First-principles data

With transition-state theory on HSE06-D3(BJ)//r²SCAN+rVV10, we obtain for the reaction O-H* + AlMe3 → O-AlMe2* + CH4 (first ligand exchange) on α-cristobalite SiO2(101) with 2.4 OSi(CH3)3 nm⁻² and 2.4 OH nm⁻² (slab area 1.63 nm² per cell) (remark: r2SCAN+rVV10 missed its lab check on barriers) a lg(r/s⁻¹) per vacant site for reaction from the gas phase at 100 °C and 1 Torr of 4.4, a lg(r/s⁻¹) per vacant site for reaction from the gas phase at 200 °C and 1 Torr of 3.1, a lg(r/s⁻¹) per vacant site for reaction from the gas phase at 300 °C and 1 Torr of 2.4, a lg(r/s⁻¹) per vacant site for reaction from the gas phase at 400 °C and 1 Torr of 1.8, a log_10 k(100 °C) for barrier crossing by the adsorbed reactant (k in s⁻¹) of 5.6 and a log_10 k(200 °C) for barrier crossing by the adsorbed reactant (k in s⁻¹) of 6.9.